First-principles data

crystal, symmetry, system, method, remark, result
SnTiSe4, #164, -, vdW-DF-cx, -, density of states within about 0.4 eV of the Fermi energy 0.265 states/eV per atom
ordered MnSb0.25As0.75, #187, -, DFT (PBEsol), -, density of states within about 0.4 eV of the Fermi energy 0.707 states/eV per atom; spin polarization near the Fermi level -15.46 %; maximum local spin moment 3.016 μB
W2RuZr3Si3, #38, -, r2SCAN meta-GGA, -, density of states within about 0.4 eV of the Fermi energy 0.535 states/eV per atom; spin polarization near the Fermi level 1.96 %; maximum local spin moment 0.209 μB
GST124, #166, -, DFT (PBEsol), -, density of states within about 0.4 eV of the Fermi energy 0.470 states/eV per atom
HfWS2Te2, #187, "Bi at the Te position, on 1 of 8 sublattice sites", PBE+D3(BJ), -, density of states within about 0.4 eV of the Fermi energy 0.475 states/eV per atom
Al3Si, #194, -, TPSS, -, density of states within about 0.4 eV of the Fermi energy 0.438 states/eV per atom
ordered Ta1.5Nb1.5S2O2, #6, -, rSCAN, -, density of states within about 0.4 eV of the Fermi energy 0.364 states/eV per atom
copper aluminum ditelluride, #166, "Cd at the Cu position, on 1 of 7 sublattice sites", SCAN, doubtful, density of states within about 0.4 eV of the Fermi energy 0.311 states/eV per atom